Calculated properties

formula & theory & remark & result \\
\hline
orthorhombic MgSiN$_2$ (010)/hexagonal AlN (11$\bar{2}$0) & r²SCAN+rVV10 & - & ideal work of separation (W$_{sep}$) 4.80 J/m²; shortest interfacial contact distance 1.79 Å; interface dipole -0.42 eV \\
cubic MgAg (111)/hexagonal FeSn (0001) & r²SCAN+rVV10 & - & ideal work of separation (W$_{sep}$) 2.20 J/m²; shortest interfacial contact distance 2.66 Å; contact potential -0.92 eV \\
P-3m1 Sc2C(0001) on Pca21 Bi2MoO6(110) & r²SCAN+rVV10 & this method failed a lab check: work of separation & ideal work of separation (W$_{sep}$) 4.49 J/m² \\
tetragonal Si$_3$Ge (112) [diamond structure (110)]/cubic GaAs (110) & r²SCAN+rVV10 & - & ideal work of adhesion 2.35 J/m²; shortest interfacial contact distance 2.39 Å; interface dipole 0.22 eV \\